Simulation summary

Mg8Pd2Ag in C2/m
functional: r²SCAN
resistivity times mean free path along worst axis: 16.2 ×10⁻¹⁶ Ω m²

LiScNiSn in F-43m
functional: r²SCAN
energy above hull: 0.0 meV/atom
cohesive energy: 4.01 eV/atom
density: 6.12 g/cm³
formation energy with spin-orbit coupling: -0.626 eV/atom

AgLaP4O12 in #14
functional: r²SCAN
shear modulus: 29.3 GPa
Young's modulus: 73.5 GPa
Poisson ratio: 0.25
density: 3.83 g/cm³
hydrostatic bulk modulus: 48.7 GPa
universal anisotropy index: 0.32

ZnCo6Y12 in #204
functional: r²SCAN
mean Bader basin volume (Y): 20.3 Å³
mean Bader basin volume (Co): 26.0 Å³
mean Bader basin volume (Zn): 41.2 Å³

PtPbKBr6 in #1
functional: r2SCAN+rVV10
sizes of spin moments (with spin-orbit coupling, Pt): 0.47 μB

MgPd2ZnAl2 in P-3m1
functional: r²SCAN
mean Bader basin volume (Mg): 5.3 Å³
mean Bader basin volume (Pd): 25.0 Å³
mean Bader basin volume (Zn): 16.4 Å³
mean Bader basin volume (Al): 8.7 Å³

Dy3GaO6 in Cmc21
functional: GW (G₀W₀@r2SCAN)
remark: 4f levels left out
calculated band gap: 5.94 eV

ZnY6Te3S2 in #12
functional: r2SCAN+rVV10
elastic constant (C46): 21.8 GPa

Ti2Fe2Rh2InAl in P-4m2
functional: r²SCAN
interband ε2 (0.5 eV): 51
interband ε2 (0.75 eV): 42
interband ε2 (1 eV): 34
interband ε2 (1.25 eV): 30
interband ε2 (1.5 eV): 22
interband ε2 (2 eV): 18

ZnPtSr3 in #11
functional: r²SCAN
plasma frequency: 3.12 eV
rms Fermi velocity: 3.91 ×10⁵ m/s
resistivity times mean free path: 21.9 ×10⁻¹⁶ Ω m²
lowest plasma frequency: 2.87 eV
highest plasma frequency: 3.39 eV
resistivity times mean free path along best axis: 20.0 ×10⁻¹⁶ Ω m²

ordered RbPbAs0.5P0.5 in #156
functional: HSE06
calculated least direct gap: 0.93 eV
calculated band gap with spin-orbit coupling: 0.56 eV
calculated least direct gap with spin-orbit coupling: 0.63 eV

PuYRb2Se4 in #10
functional: r2SCAN+rVV10
electron density of states mass: 7.8 m_e
effective density of conduction states at 300 K: 5.4e+20 per cm³
distance to the next conduction band of its spin: 0.15 eV
distance to the conduction bottom of the other spin: 0.79 eV
hole mass: 0.71 m_e
hole density of states mass: 0.68 m_e